C<sub>12</sub>H<sub>12</sub>N<sub>2</sub>Te<sub>2</sub> [P-1], [001] axis strained uniaxially by +2.4% by HSE06+D3(BJ) → electron effective mass 1.04 electron masses
R-Nb2O5 [C2/m] by LAK → electron effective mass 0.69 electron masses; vs experimental value: Nb2O5 (phase not stated): electron mass 3 m_e (density-of-states)
CdZn<sub>4</sub>S<sub>2</sub>Se<sub>3</sub> [R3m], biaxial ε<sub>∥</sub> = +2.4%, (0001) plane by optPBE-vdW → electron effective mass 0.11 electron masses
C16H6S6 [C2/c] by rVV10 → electron effective mass 2.82 electron masses
C<sub>18</sub>H<sub>10</sub>F<sub>3</sub>NO<sub>6</sub>S<sub>4</sub> [P-1], at a pressure of 2 GPa by rVV10 → electron effective mass 5.82 electron masses
AgSb<sub>2</sub>BiSe<sub>6</sub>, 2D sheet by LDA → electron effective mass 0.09 electron masses
GeSe<sub>2</sub> [P4<sub>1</sub>2<sub>1</sub>2] by PBEsol+D3(BJ) → electron effective mass 0.61 electron masses
Na<sub>2</sub>AgCoCl<sub>6</sub> [P-3m1] by WC → electron effective mass 1.53 electron masses
2H-CuAlO2 [P63/mmc], +1.6% uniaxial strain along [11-20] by r2SCAN+D3(BJ) → electron effective mass 0.71 electron masses
ordered AlP<sub>0.5</sub>As<sub>0.5</sub> [Pmn2<sub>1</sub>], +2.4% strain along [010], no Poisson relaxation by PBEsol → electron effective mass 0.32 electron masses
ordered Mg<sub>0.6</sub>Cd<sub>0.4</sub>S [R3m] by EV93 → electron effective mass 0.24 electron masses
Cs2AuAs [Cmcm] by PBEsol → electron effective mass 0.38 electron masses